Calculations on the recoil ejection of H from the surface of H/Si(100)-(2×1) (1 H per dimer atom) + HCl (5.1 nm⁻²) (H atom 1.55 Å below the topmost atom, with 1 H-Si bond to the surface, recoil along the outward surface normal, 1.18 nm² cell, 0 K) with DFT (r2SCAN) (remark: Bader's method divides the host's own bonds unreliably) yield an average QTAIM charge of the Si atoms directly bonded to it before the impulse of 1.98 e.